According to HSE, Cs2InGaO4 in I-4 has a calculated band gap of 4.01 eV. According to a fit to the RPA's screening (on r2SCAN's bands), Cd3HgTl2Te5 in Pm has an inverse range of the screening of 1.12 Å⁻¹.